C14 Al₂Hf | r2SCAN | density: 7.56 g/cm³ | energy above competing phases: -52 meV/atom | cohesive energy: 5.06 eV/atom | states at Fermi level: 0.28 per eV per atom; vs measured: density = 7.532 g/cm³ (X-ray)
Y₄As₃ (R3̄m) | r²SCAN+rVV10 | density: 5.19 g/cm³ | energy above competing phases: 55 meV/atom | cohesive energy: 5.31 eV/atom | states at Fermi level: 0.38 per eV per atom
SnZr₃O₈ (P1) | r2SCAN | density: 6.07 g/cm³ | energy above competing phases: 33 meV/atom | cohesive energy: 6.83 eV/atom
Bi₄As₃Se (Pm) | r²SCAN+rVV10 | density: 8.54 g/cm³ | energy above competing phases: 57 meV/atom | cohesive energy: 2.81 eV/atom | states at Fermi level: 0.36 per eV per atom
In₂Ba₃P₄ (C2/c) | r²SCAN+rVV10 | density: 4.72 g/cm³ | energy above competing phases: -24 meV/atom | cohesive energy: 3.93 eV/atom
BaP₃ (C2/m) | r2SCAN | density: 3.82 g/cm³ | energy above competing phases: -33 meV/atom | cohesive energy: 3.89 eV/atom
Ga₃IrN₂₀O₅₆ (P1) | r²SCAN+rVV10 | density: 2.70 g/cm³ | energy above competing phases: 29 meV/atom | cohesive energy: 3.80 eV/atom
La₂O₂Te (I4/mmm) | r2SCAN | density: 6.47 g/cm³ | energy above competing phases: -219 meV/atom | cohesive energy: 6.46 eV/atom
GaMnRbF₆ (P312) | r2SCAN | density: 3.54 g/cm³ | energy above competing phases: 11 meV/atom | cohesive energy: 4.31 eV/atom
Rh₇Mg₄Ge₆ (Im3̄m) | r2SCAN | density: 7.91 g/cm³ | energy above competing phases: 15 meV/atom | cohesive energy: 4.60 eV/atom | states at Fermi level: 0.42 per eV per atom
Pd₄Mn₃ (I4/mmm) | r2SCAN | density: 9.48 g/cm³ | energy above competing phases: 16 meV/atom | cohesive energy: 4.22 eV/atom | states at Fermi level: 0.24 per eV per atom
Cu2Mn(AsO4)2 (P-1) | r²SCAN+U | density: 4.87 g/cm³ | energy above competing phases: 32 meV/atom
Cu₂₃Lu₂₄GeO₇₂ (P1̄) | r²SCAN+U | density: 8.79 g/cm³ | energy above competing phases: 75 meV/atom
Sn₁₃Co₂ (P1̄) | r²SCAN+rVV10 | density: 7.24 g/cm³ | energy above competing phases: 88 meV/atom | cohesive energy: 3.58 eV/atom | states at Fermi level: 0.35 per eV per atom
Zr₂HfN (C222₁) | r2SCAN | density: 8.64 g/cm³ | energy above competing phases: 2 meV/atom | cohesive energy: 6.68 eV/atom | states at Fermi level: 0.34 per eV per atom
MnSb₃C₈N₈H₂₀F₂₄ (P1) | r²SCAN+rVV10 | density: 2.76 g/cm³ | energy above competing phases: 200 meV/atom | cohesive energy: 4.05 eV/atom
Ag₂Ca₃Cl₈ (R3̄m) | r2SCAN | density: 2.91 g/cm³ | energy above competing phases: 42 meV/atom | cohesive energy: 3.77 eV/atom
HfPt₂Si (Cmcm) | PBEsol | density: 15.79 g/cm³ | energy above competing phases: 11 meV/atom | states at Fermi level: 0.37 per eV per atom
ScCuZn (Amm2) | r2SCAN | density: 6.19 g/cm³ | energy above competing phases: 12 meV/atom | cohesive energy: 3.46 eV/atom | states at Fermi level: 0.61 per eV per atom
NiLa₂P (P2₁/m) | r2SCAN | density: 6.44 g/cm³ | energy above competing phases: 106 meV/atom | cohesive energy: 4.91 eV/atom | states at Fermi level: 0.75 per eV per atom
Pb₁₆Zn₄Ti₃GeNb₈O₄₈ (Cm) | r2SCAN | density: 8.13 g/cm³ | energy above competing phases: 37 meV/atom | cohesive energy: 5.34 eV/atom
Ag2HgGeSe2S2 (C2) | r²SCAN+rVV10 | density: 6.07 g/cm³ | energy above competing phases: 19 meV/atom | cohesive energy: 3.09 eV/atom
Rh₂Ta (Pnma) | r2SCAN | density: 14.17 g/cm³ | energy above competing phases: 12 meV/atom | cohesive energy: 6.87 eV/atom | states at Fermi level: 0.43 per eV per atom
AuTa₅S (F4̄3m) | r2SCAN | density: 15.24 g/cm³ | energy above competing phases: -6 meV/atom | cohesive energy: 6.98 eV/atom | states at Fermi level: 0.50 per eV per atom